First-principles data

cyclo[C(CCH)CCHCHCH] adsorbed on Ni/Si-terminated NiSi(111) by rev-vdW-DF2 -> shortest C–Si bond length between adsorbate and surface 1.83 Å, shortest C–Ni bond length between adsorbate and surface 2.09 Å, largest C-C bond length inside the adsorbate 1.49 Å